{"compound": "intermetallic Sr3Au4", "space_group": "R-3", "method": "r2SCAN meta-GGA", "heat of formation [eV/atom]": -0.79}
{"compound": "scandium rhodium iridium boride Sc2Rh4Ir2B", "space_group": "I4/mmm", "method": "r2SCAN meta-GGA", "G-modulus [GPa]": 114, "modulus of elasticity [GPa]": 295, "Poisson's ratio": 0.29, "density [g/cm³]": 11.7, "bulk modulus −V(∂P/∂V) [GPa]": 233, "universal elastic anisotropy index": 0.06}
{"compound": "intermetallic SrCaCu4Al2", "space_group": "P-6m2", "method": "r2SCAN meta-GGA", "atomic volume [Å³ per atom]": 20.2}
{"compound": "intermetallic TiCoNiGa", "space_group": "F-43m", "method": "r2SCAN meta-GGA", "atomic volume [Å³ per atom]": 12.5}
{"compound": "C2H6ClN3OS", "space_group": "P21/c", "method": "r²SCAN+rVV10", "average net Bader charge per C atom [e]": 0.79, "average net Bader charge per H atom [e]": 0.49, "average net Bader charge per O atom [e]": -1.25, "average net Bader charge per N atom [e]": -0.98, "average net Bader charge per S atom [e]": 0.41, "average net Bader charge per Cl atom [e]": -0.76}
{"compound": "intermetallic Mg6ZnIn3", "space_group": "P21/m", "method": "r2SCAN meta-GGA", "heat of formation [eV/atom]": -0.09}
{"compound": "zirconium nickel silicide Zr4NiSi4", "space_group": "C2/m", "method": "r2SCAN meta-GGA", "imaginary dielectric function ε2 (interband only) at 3 eV": 14, "imaginary dielectric function ε2 (interband only) at 5 eV": 12}
{"compound": "intermetallic Sc4RhAgAu2", "space_group": "R-3m", "method": "r2SCAN meta-GGA", "imaginary dielectric function ε2 (interband only) at 0.5 eV": 60, "imaginary dielectric function ε2 (interband only) at 0.75 eV": 26, "imaginary dielectric function ε2 (interband only) at 1 eV": 15, "imaginary dielectric function ε2 (interband only) at 1.25 eV": 10, "imaginary dielectric function ε2 (interband only) at 1.5 eV": 8.3, "imaginary dielectric function ε2 (interband only) at 2 eV": 6.4}
{"compound": "Nb4SnB2As", "space_group": "P-6m2", "method": "r2SCAN meta-GGA", "ε′(633 nm)": 4.3, "absorptive part ε2 of the complex permittivity for 633 nm light": 21}
{"compound": "V3NiRu2", "space_group": "Cmmm", "method": "r2SCAN meta-GGA", "heat of formation [eV/atom]": -0.24}
{"compound": "C7H7FN2S", "space_group": "P21/c", "method": "r²SCAN+rVV10", "C 2p orbital occupancy per atom": 2.6, "occupied C 2p band center relative to the valence band maximum [eV]": -5.10, "H 1s orbital occupancy per atom": 0.6, "occupied H 1s band center relative to the valence band maximum [eV]": -6.62, "N 2p orbital occupancy per atom": 3.9, "occupied N 2p band center relative to the valence band maximum [eV]": -6.00}
{"compound": "C9H13ClN2O2", "space_group": "P-1", "method": "r²SCAN+rVV10", "heat of formation [eV/atom]": -0.34}